Simulation summary

According to r²SCAN+rVV10, tetragonal CsNaO (P4/nmm, tetragonal) has a net moment of 0.00 μB/atom.

At the r²SCAN+rVV10 level, kieserite-type ZnSeO4·H2O shows a net moment of 0.00 μB/atom.

At the DFT (r2SCAN) level, rhombohedral KGeH3 (R3m, rhombohedral) shows a net moment of 0.00 μB/atom.

At the DFT (r2SCAN) level, hexagonal K2Hg2SnSb (P-6m2, hexagonal) (remark: the magnetic order is undecided) shows a net moment of 0.10 μB/atom.

At the DFT-PBEsol level, trigonal KSr2Cu (P-3m1, trigonal) shows a net moment of 0.00 μB/atom.

At the r²SCAN+D4 level, ScF3 (Pm-3m) shows a net moment of 0.00 μB/atom.

At the r²SCAN+rVV10 level, tetragonal LiBi2 (I4/mmm, tetragonal) shows a net moment of 0.00 μB/atom.

According to r²SCAN+rVV10, monoclinic In3Te4Cl (Cm, monoclinic) has a net moment of 0.00 μB/atom.

At the DFT-PBEsol level, triclinic NaIn(OH)4 (P1, triclinic) shows a net moment of 0.00 μB/atom.

At the r²SCAN+rVV10 level, maslovite (BiPtTe) shows a net moment of 0.00 μB/atom.

At the r²SCAN+rVV10 level, LaBr3(ClO2)2 (P-1) shows a net moment of 0.00 μB/atom.

At the DFT (r2SCAN) level, elpasolite Cs2NaScF6 (Fm-3m) shows a net moment of 0.00 μB/atom.

According to DFT (r2SCAN), HBr phase III has a net moment of 0.00 μB/atom.

According to DFT-PBEsol, hexagonal BaV3O6(AsO3)(TeO3) (P6_3, hexagonal) has a net moment of 0.00 μB/atom.

At the r²SCAN+rVV10 level, Tl4ZnBr2Cl4 (Pmn21) shows a net moment of 0.00 μB/atom.

According to DFT (r2SCAN), monoclinic FeOsP8 (C2, monoclinic) has a net moment of 0.00 μB/atom.